{"formula": "N dangling bond bonded to two Al and one Ga, close to the interface of Si3N4 on polar Al0.25Ga0.75N faces", "case": "0.8 Å into the Al0.25Ga0.75N from interface 2, the N face, (000-1), of Al0.25Ga0.75N against Si3N4, total charge 0, reaction: N-H + H′2 → N-H′ + HH′", "xc": "r2SCAN + transition-state theory with a kT/h prefactor", "remark": "one path at one site in one model; an end point may not be fully relaxed; more than one step, with one saddle converged; not checked against measurements", "log10 of the zero-point-corrected forward rate per second (at 125 °C)": 3.9, "log10 of the zero-point-corrected forward rate per second (at 400 °C)": 7.8}
{"formula": "N vacancy near the interface of Si3N4 on the polar faces of GaN", "case": "1.8 Å into the amorphous Si3N4 from interface 2, the N face, (000-1), of GaN against Si3N4, total charge +2, reaction: H in the N vacancy → the vacancy + H on a nearby anion", "xc": "HISS + transition-state theory with a kT/h prefactor", "remark": "one path at one site in one model; not checked against measurements", "log10 of the zero-point-corrected forward rate per second (at 125 °C)": -27.7, "log10 of the zero-point-corrected forward rate per second (at 400 °C)": -10.9, "log10 of the zero-point-corrected reverse rate per second (at 125 °C)": -3.0, "log10 of the zero-point-corrected reverse rate per second (at 400 °C)": 3.7}